When polar orthorhombic HfO₂ (space group Pca2_1) with 6.25% of the cations replaced by Nb and 3.12% of the anions replaced by N (fully relaxed, one Hf₃₀Nb₂O₆₂N₂ SQS, uniform shift-across (SA) switching path through Pbcm, O passing through the cation planes) is calculated with DFT-r2SCAN (remark: not checked against measurements), the energy barrier for polarization reversal is 174.6 meV per formula unit, the energy of the switched state relative to the initial state, with the dopant sites unchanged is 8.0 meV per formula unit and the half the switched polarization along c is 68.9 μC/cm2.
When wurtzite AlN with Hf on 12.5% of the cation sites and compensating vacancies on 4.17% of the cation sites (stress-free, one quasi-random Al40Hf6N48 cell, uniform polarization reversal through the layered hexagonal structure) is calculated with HSE06 on r2SCAN+rVV10 geometries (remark: not checked against measurements), the energy barrier for polarization reversal is 137.9 meV per formula unit.
We ran DFT-PBEsol on Mg-Hf co-doped wurtzite GaN with 8.33% Mg and 8.33% Hf on the cation sites (0 GPa, one Ga₄₀Mg₄Hf₄N₄₈ quasirandom supercell, lowest of the unconstrained ferroelectric switching paths found, 48 formula units) (remark: not checked against measurements) and found that its energy barrier for polarization reversal is 96.0 meV per formula unit.
We ran r2SCAN+rVV10 on polar orthorhombic Hf₀.₅Zr₀.₅O₂ (space group 29) with cation-site Ca at 3.12% and compensating O vacancies on 1.56% of the O sublattice ((111)-oriented film at -3% epitaxial strain, biaxial, one Zr₁₆Hf₁₅CaO₆₃ special quasirandom structure, uniform switching through the Pbcm phase, oxygen ions passing through the cation planes) (remark: not checked against measurements) and found that its energy barrier for polarization reversal is 123.5 meV per formula unit, its energy of the switched state relative to the initial state, with the dopant sites unchanged is 2.1 meV per formula unit, its half the switched polarization along c is 64.1 μC/cm2 and its spontaneous polarization Ps perpendicular to the film plane is 38.7 μC/cm2.
We ran DFT (LDA) on w-Al₀.₇₅Sc₀.₂₅N:Y with Y at 8.33% of cation sites ((0001)-oriented film at -1% biaxial strain, single Al₃₂Sc₁₂Y₄N₄₈ special quasirandom structure, lowest unconstrained polarization-switching path found for 48 formula units) (remark: not checked against measurements) and found that its energy barrier for polarization reversal is 66.0 meV per formula unit.
When w-Al₀.₇₅Sc₀.₂₅N:Y with Y at 16.7% of cation sites ((0001)-oriented film at -2% biaxial strain, single Al₂₈Sc₁₂Y₈N₄₈ special quasirandom structure, lowest unconstrained polarization-switching path found for 48 formula units) is calculated with DFT (LDA) (remark: not checked against measurements), the energy barrier for polarization reversal is 49.0 meV per formula unit.
We ran DFT-PBEsol on polar orthorhombic ZrO₂ (space group 29) with cation-site Mg at 3.12% and compensating O vacancies on 1.56% of the O sublattice ((001)-oriented film at 0% epitaxial strain, biaxial, one Zr₃₁MgO₆₃ special quasirandom structure, uniform switching through the Pbcm phase, oxygen ions passing through the cation planes) (remark: not checked against measurements) and found that its energy barrier for polarization reversal is 131.5 meV per formula unit, its energy of the switched state relative to the initial state, with the dopant sites unchanged is 0.0 meV per formula unit and its half the switched polarization along c is 65.4 μC/cm2.
When w-GaN:Sc with Sc at 16.7% of cation sites ((0001)-oriented film at -3% biaxial strain, single Ga₄₀Sc₈N₄₈ special quasirandom structure, lowest unconstrained polarization-switching path found for 48 formula units) is calculated with HSE06 on r2SCAN+rVV10 geometries (remark: not checked against measurements), the energy barrier for polarization reversal is 106.0 meV per formula unit.